Q: What does GGA-PBEsol give for monoclinic ordered BeSn0.5Ge0.5SbAs (space group C2)?
A: The cell volume per atom is 23 Å³/atom.